Calculated properties

* non-crystalline SiO2 with 4.1 surface OH groups per square nanometer, reaction O-H* + Si2H6 → O-SiH2(SiH3)* + H2, surface cell area 1.45 nm², p = 10 Pa: transition-state theory on rev-vdW-DF2//r2SCAN+rVV10 (remark: this method missed its lab check on sticking probabilities; one patch of a glass that a learned potential made; the slab has a lower form) log10 of the net rate per site in s⁻¹, ignoring competing reactions (150 °C) -11.8, log10 of the net rate per site in s⁻¹, ignoring competing reactions (250 °C) -9.7, log10 of the net rate per site in s⁻¹, ignoring competing reactions (350 °C) -8.2, log10 of the net rate per site in s⁻¹, ignoring competing reactions (450 °C) -7.1
* clean W(110) surface, reaction MoCl5 → MoCl4* + Cl* at a full inhibitor layer of butylamine (bound by BuNH2 → C4H10N* + ½ H2; 6.1 per nm²), surface cell area 1.48 nm², p = 10 Pa: transition-state theory on optB88-vdW//r2SCAN+rVV10 (remark: not checked against measurements; each molecule is taken to wait as the bound ion; from a constrained structure, not a true saddle; the adsorbed precursor is ionized, so this holds only at about one per cell; the final products' energy is unknown; the top may be a constrained point on the way into the layer; with estimated vibrations) log10 of the net rate per site in s⁻¹, ignoring competing reactions (250 °C) -19.0, log10 of the net rate per site in s⁻¹, ignoring competing reactions (400 °C) -14.3, log10 of the net rate per site in s⁻¹, ignoring competing reactions (550 °C) -11.9
* clean Ru(0001) surface, reaction C2H3O2* → C2H3O* + O* at a full inhibitor layer of acetic acid (bound by AcOH → C2H3O2* + ½ H2; 7.6 per nm²), simulation cell cross-section 1.57 nm²: transition-state theory on optB88-vdW//r2SCAN+rVV10 (remark: r2SCAN+rVV10 missed its lab check on layers' densities and losses; faster ways of decomposing weren't searched; other bonds change too; the product can fall back, so it assumes a further step that takes 1 s; the products may lie far above their lowest places) log10 of the net rate per site in s⁻¹, ignoring competing reactions (150 °C) -24.3, log10 of the net rate per site in s⁻¹, ignoring competing reactions (250 °C) -19.7, log10 of the net rate per site in s⁻¹, ignoring competing reactions (350 °C) -16.5, log10 of the net rate per site in s⁻¹, ignoring competing reactions (450 °C) -14.2
* a-TiO2 with chemisorbed Ru(CO)3(tmm·H) (OH: 4.1 nm⁻², bound through O, formed from Ru(tmm)(CO)3 + O-H*), reaction Ru(CO)3(tmm·H)* + H2 → RuH(CO)3(tmm·H)* + H* (with that H on an atom that held the fragment, and then RuC7H8O3 leaves to the gas), surface cell area 1.46 nm², p = 10 Pa: transition-state theory on optB88-vdW//r2SCAN+rVV10 (remark: not checked against measurements; a lower path may exist; an upper limit; one patch of a glass that a learned potential made) log10 of the net rate per site in s⁻¹, ignoring competing reactions (150 °C) -10.4, log10 of the net rate per site in s⁻¹, ignoring competing reactions (250 °C) -7.7, log10 of the net rate per site in s⁻¹, ignoring competing reactions (350 °C) -6.0, log10 of the net rate per site in s⁻¹, ignoring competing reactions (450 °C) -4.7
* clean Mo(110) surface, reaction [CH3O3S]* + Mo(CO)6 → [CH3O3S]Mo(CO)5* + CO at a full inhibitor layer of methanesulfonic acid (bound by MeSO3H → CH3SO3* + ½ H2; 5.9 per nm²), less one molecule per cell,, surface cell area 1.54 nm², p = 10 Pa: transition-state theory on optB88-vdW//r2SCAN+rVV10 (remark: not checked against measurements; the reference layer relaxed to a lower form; with estimated vibrations) log10 of the net rate per site in s⁻¹, ignoring competing reactions (150 °C) -9.1, log10 of the net rate per site in s⁻¹, ignoring competing reactions (250 °C) -8.1, log10 of the net rate per site in s⁻¹, ignoring competing reactions (350 °C) -7.3
* amorphous Al2O3 with 7.2 OH per nm², reaction O-H* + MoCl5 → O-MoCl4* + HCl at a full inhibitor layer of butanoic acid (bound by nPrCOOH + OH* → C4H7O2* + H2O; 4.5 per nm²), 1.11 nm² cell, gas at 10 Pa: transition-state theory on rev-vdW-DF2//r2SCAN+rVV10 (remark: not checked against measurements; from a constrained structure, not a true saddle; one patch of a glass that a learned potential made; the final products' energy is unknown; the slab has a lower form; with estimated vibrations) log10 of the net rate per site in s⁻¹, ignoring competing reactions (250 °C) -36.5, log10 of the net rate per site in s⁻¹, ignoring competing reactions (400 °C) -28.9, log10 of the net rate per site in s⁻¹, ignoring competing reactions (550 °C) -24.1
* amorphous Ta2O5 with 4.7 OH per nm², reaction O-H* + HfCpCl3 → O-Hf(C5H5)Cl2* + HCl (HfCpCl3 = trichloro(cyclopentadienyl)hafnium), 1.27 nm² cell, gas at 10 Pa: transition-state theory on r2SCAN+rVV10 (remark: this method missed its lab check on sticking probabilities; includes a surface proton's move; one patch of a glass that a learned potential made; other bonds change too; the slab has a lower form; with estimated vibrations) log10 of the net rate per site in s⁻¹, ignoring competing reactions (150 °C) 2.2, log10 of the net rate per site in s⁻¹, ignoring competing reactions (250 °C) 3.9, log10 of the net rate per site in s⁻¹, ignoring competing reactions (350 °C) 4.0, log10 of the net rate per site in s⁻¹, ignoring competing reactions (450 °C) 4.0
* a-Si3N4 with 4.3 NH2/nm² and 4.3 NH/nm², reaction [CH3O3S]* + HfCp(NMe2)3 → NMe2* + [CH3O3S]Hf(C5H5)(NMe2)2 (HfCp(NMe2)3 = (cyclopentadienyl)tris(dimethylamido)hafnium) at a full inhibitor layer of methanesulfonic acid (bound by MeSO3H + NH2* → CH3SO3* + NH3; 3.4 per nm²), less one molecule per cell,, surface cell area 1.16 nm², p = 10 Pa: transition-state theory on r2SCAN+rVV10 (remark: not checked against measurements; a higher saddle may lie on the way; an unconfirmed saddle; its edge-sharing tetrahedra may be unusually reactive; one patch of a glass that a learned potential made; the slab has a lower form; with estimated vibrations) log10 of the net rate per site in s⁻¹, ignoring competing reactions (150 °C) -31.5, log10 of the net rate per site in s⁻¹, ignoring competing reactions (250 °C) -26.3, log10 of the net rate per site in s⁻¹, ignoring competing reactions (350 °C) -22.8
* bare Cu(111), reaction SiMe3(NHSiMe3) → SiMe3* + NHSiMe3* (SiMe3(NHSiMe3) = hexamethyldisilazane), 0.88 nm² cell, gas at 10 Pa: transition-state theory on r2SCAN+rVV10 (remark: this method missed its lab check on sticking probabilities; crowded by its periodic images; the product can fall back, so it assumes a further step that takes 1 s; with estimated vibrations) log10 of the net rate per site in s⁻¹, ignoring competing reactions (150 °C) -10.9, log10 of the net rate per site in s⁻¹, ignoring competing reactions (250 °C) -9.3, log10 of the net rate per site in s⁻¹, ignoring competing reactions (350 °C) -9.3, log10 of the net rate per site in s⁻¹, ignoring competing reactions (450 °C) -9.9
* bare TiN(100) surface, reaction [C4H9O3P]H* + RuO4 → [C4H9O3P]ORuO2(OH)* at a full inhibitor layer of butylphosphonic acid (bound by BuPO3H2 → PC4H10O3* + ½ H2; 5.6 per nm²), surface cell area 1.78 nm², p = 10 Pa: transition-state theory on r2SCAN+rVV10 (remark: not checked against measurements; an unconfirmed saddle; its electronic state is in doubt; the adsorbed precursor is ionized, so this holds only at about one per cell; with estimated vibrations) log10 of the net rate per site in s⁻¹, ignoring competing reactions (150 °C) -7.7, log10 of the net rate per site in s⁻¹, ignoring competing reactions (250 °C) -6.4, log10 of the net rate per site in s⁻¹, ignoring competing reactions (350 °C) -5.4
* non-crystalline HfO2 with 6.7 surface OH groups per square nanometer, reaction O-H* + Hf(NMe2)4 → O-Hf(NMe2)3* + HNMe2 (Hf(NMe2)4 = tetrakis(dimethylamido)hafnium) at a full inhibitor layer of ethanethiol (bound by EtSH + OH* → C2H5S* + H2O; 3.3 per nm²), less one molecule per cell,, surface cell area 1.19 nm², p = 10 Pa: transition-state theory on ωB97M-V//r2SCAN+rVV10 (remark: not checked against measurements; an unconfirmed saddle; one patch of a glass that a learned potential made; the separated products may be too high; with estimated vibrations) log10 of the net rate per site in s⁻¹, ignoring competing reactions (150 °C) 4.1, log10 of the net rate per site in s⁻¹, ignoring competing reactions (250 °C) 4.1, log10 of the net rate per site in s⁻¹, ignoring competing reactions (350 °C) 4.0
* amorphous Si2N2O with 1.7 NH2, 3.4 OH and 3.4 NH per nm², reaction N-H* + Ge2H6 → N-GeH3* + GeH4, 1.18 nm² cell, gas at 10 Pa: transition-state theory on ωB97M-V//r2SCAN+rVV10 (remark: r2SCAN+rVV10 missed its lab check on sticking probabilities; a higher saddle may lie on the way; an approximate top, which may be no true saddle; its edge-sharing tetrahedra may be unusually reactive; one patch of a glass that a learned potential made; the slab has a lower form; with estimated vibrations) log10 of the net rate per site in s⁻¹, ignoring competing reactions (150 °C) -15.3, log10 of the net rate per site in s⁻¹, ignoring competing reactions (250 °C) -12.4, log10 of the net rate per site in s⁻¹, ignoring competing reactions (350 °C) -10.4, log10 of the net rate per site in s⁻¹, ignoring competing reactions (450 °C) -8.9
* native oxide of tungsten, modeled as amorphous WO3 with 4.1 OH per nm², reaction Ru(dmpd)2 → C14H21Ru* + H* (by C-H scission; Ru(dmpd)2 = bis(2,4-dimethylpentadienyl)ruthenium), surface cell area 1.46 nm², p = 10 Pa: transition-state theory on HSE06-D3(BJ)//r2SCAN+rVV10 (remark: r2SCAN+rVV10 missed its lab check on sticking probabilities; a higher saddle may lie on the way; a structure isn't fully relaxed; an unconfirmed saddle; an upper limit; its electronic state is in doubt; one patch of a glass that a learned potential made; the product can fall back, so it assumes a further step that takes 1 s; with estimated vibrations) log10 of the net rate per site in s⁻¹, ignoring competing reactions (150 °C) -19.0, log10 of the net rate per site in s⁻¹, ignoring competing reactions (250 °C) -18.0, log10 of the net rate per site in s⁻¹, ignoring competing reactions (350 °C) -17.3, log10 of the net rate per site in s⁻¹, ignoring competing reactions (450 °C) -16.8